First-principles data

| formula | system | theory | remark | momentum-transfer cross section (at 100 eV) [Å²] | momentum-transfer cross section (at 300 eV) [Å²] | momentum-transfer cross section (at 1000 eV) [Å²] | momentum-transfer cross section (at 3000 eV) [Å²] |
|---|---|---|---|---|---|---|---|
| neutral Pd atom interacting with a neutral Sn atom in vacuum | CM-frame energies, classical scattering off the repulsive wall of the lowest electronic state found | scalar-relativistic ωB97M-V | not checked against measurements | 5.34 | 3.48 | 1.94 | 1.06 |
| an isolated pair of neutral F and Fe atoms | lowest electronic state found, classical scattering by the repulsive part of the potential, by centre-of-mass energy | scalar-relativistic MP2 | not checked against measurements | 2.17 | 1.23 | 0.619 | 0.277 |
| isolated Cr⁰–Cr⁰ atom pair | CM-frame energies, classical scattering off the repulsive wall of the lowest electronic state found | scalar-relativistic LDA | not checked against measurements | 2.70 | 1.74 | 0.983 | 0.498 |
| an isolated pair of neutral Mg and Cd atoms | lowest electronic state found, classical scattering by the repulsive part of the potential, by centre-of-mass energy | scalar-relativistic PBE0 | not checked against measurements | 3.70 | 2.22 | 1.08 | 0.517 |
| neutral Cr atom interacting with a neutral Fe atom in vacuum | CM-frame energies, classical scattering off the repulsive wall of the lowest electronic state found | scalar-relativistic r2SCAN | not checked against measurements | 2.83 | 1.79 | 0.995 | 0.520 |
| neutral Co atom interacting with a neutral Pd atom in vacuum | CM-frame energies, classical scattering off the repulsive wall of the lowest electronic state found | scalar-relativistic r2SCAN | not checked against measurements | 3.89 | 2.47 | 1.39 | 0.757 |
| neutral Y atom interacting with a neutral Ta atom in vacuum | CM-frame energies, classical scattering off the repulsive wall of the lowest electronic state found | scalar-relativistic r2SCAN | not checked against measurements | 4.93 | 3.22 | 1.85 | 1.03 |
| neutral Ar atom interacting with a neutral Mo atom in vacuum | CM-frame energies, classical scattering off the repulsive wall of the lowest electronic state found | scalar-relativistic ωB97M-V | not checked against measurements | 4.10 | 2.46 | 1.26 | 0.606 |